{"formula": "V₅Cr₃ (110)", "sg": "P4/mmm, tetragonal", "case": "d_slab = 10.2 Å", "xc": "HSE06", "calculated band gap [eV]": 0.00}
{"formula": "MnCu3Al4", "sg": "P4/mmm", "xc": "PBEsol", "volume [Å³ per atom]": 12.7}
{"formula": "rhombohedral LaCuO₃", "case": "Gd_La center, substitution level 1/8", "xc": "r²SCAN", "substitution energy [eV]": 0.44}
{"formula": "Al₃In₅O₁₂", "sg": "Imm2, orthorhombic", "xc": "HSEsol", "hole mass (harmonic mean over directions) [m_e]": 1.954}
{"formula": "InAu₂Sb", "sg": "Pm, monoclinic", "case": "V_Au⁰ center (next to 2 Au, 4 In and 2 Sb), calculated in a cell of 32 atoms", "xc": "r²SCAN", "mean outward shift of the defect site's first shell of neighbours [Å]": 0.004, "largest shift of a host atom [Å]": 0.152}
{"formula": "Ru₂IrCo (112̄0)", "sg": "P6̄m2, hexagonal", "case": "d_slab = 4.0 Å", "xc": "HSEsol", "remark": "doubtful: it includes the strain energy of another functional's geometry", "surface energy [J/m²]": 2.96}
{"formula": "Co₇ReFe₈", "sg": "I4/mmm, tetragonal", "case": "closely spaced dopants", "xc": "MACE-MPA-0 (machine-learned potential)", "interaction energy of the pair (negative for attraction) [eV]": -0.146}
{"formula": "NbTi₂Se₆", "sg": "C2/m, monoclinic", "xc": "r²SCAN+rVV10", "density of states within about 0.4 eV of the Fermi level [states/eV per atom]": 0.437}